r²SCAN+U gives manganese aluminate spinel (space group Fd-3m, no. 227) a r2SCAN+U BTE phonon MFP at 50% thermal conductivity accumulation at 300 K of 57.3 nm and a four-phonon scattering fraction for heat-carrying modes at 300 K from the Boltzmann transport equation with r2SCAN+U of 3.0 %. derived from AMSET without the carriers' screening of phonons (r²SCAN's bands fitted to HSE06's, with spin-orbit coupling), and from the phonons' Boltzmann equation (r²SCAN) gives Mg3CdO4 (space group Pmn21) a ZT_max (p-type, T = 900 K, κ_ph scaled from 300 K) of 0.0268. r²SCAN's bands fitted to HSE06's (with spin-orbit coupling) gives orthorhombic Mg₂InSbN₄ (space group Pmn2₁, no. 31) a band-gap energy of the bands employed, from HSE06 with spin-orbit coupling (SOC) of 2.25 eV. r²SCAN+rVV10 predicts that rhombohedral Sn₅Te₆ (space group R-3m, no. 166) has a compression modulus of 36 GPa. AMSET without the carriers' screening of phonons (r²SCAN's bands fitted to HSE06's, with spin-orbit coupling) gives tetragonal ordered In₀.₇₅Al₀.₂₅P (space group I-42m, no. 121) (temperature: 900, bands: hse06, carriers: electrons, doping: 19) a ratio of POP to total scattering rate for electrons in the pristine crystal at T = 900 K of 94 %, a Fröhlich scattering rate for electrons in the pristine material at 900 K of 48.1 per ps, an electron conductivity σ_n at 900 K (10¹⁹ electrons/cm³, AMSET) of 214 S/cm and an n-type Seebeck coefficient S (10¹⁹ cm⁻³, 900 K, AMSET) of -215 μV/K. Boltzmann equation in r²SCAN gives RhO2 (space group Pa-3) (remark: without scattering by electrons or spins; metallic, and in good metals electrons carry most of the heat; the lattice part leaves out scattering by electrons, so may be too high) a max/min LTC anisotropy at 300 K (DFT-r2SCAN + BTE) of 1.00, a smallest eigenvalue of the κ_L tensor at 300 K (r2SCAN-BTE) of 102.21 W/(m·K) and a r²SCAN-calculated mean κ_ph at 300 K of 102.2 W/(m·K). anisotropic Eliashberg theory in r²SCAN gives orthorhombic Ti₂Zn₃Al₃ (space group Pmmm, no. 47) a T_c (anisotropic Eliashberg, r2SCAN, any SOC correction included) of 0.0 K. r²SCAN+U predicts that triclinic GaRh₂V₃O₁₂ (space group P-1, no. 2) has a density ρ of 4.42 g/cm3 and an energy relative to competing phases of 34 meV atom⁻¹. phonons alone in r²SCAN, at 300 K gives monoclinic Zr₂AlGe (space group P2₁/m, no. 11) an electron MFP at 300 K (r²SCAN, incl. SOC correction if any) of 8.3 nm and a r2SCAN electron-phonon resistivity at 300 K, SOC-corrected where applicable of 22.74 μΩ-cm. r²SCAN, from the optical spectrum gives La2Bi2O7 (space group Fd-3m) a plasma frequency of the Drude term of 1.65 eV. r²SCAN+rVV10 predicts that shandite Rh₃Tl₂S₂ has a plasma energy along the a direction of 2.90 eV, a plasma frequency along the b axis of 2.90 eV, an unscreened plasma frequency along c of 3.18 eV and a max. eigenvalue of the ω_p tensor of 3.18 eV. r²SCAN predicts that tetragonal SrMn₂As₂ (space group I4/mmm, no. 139) has a density ρ of 5.28 g/cm3, an energy relative to competing phases of -117 meV atom⁻¹ and a cohesive energy per atom of 3.72 eV/atom.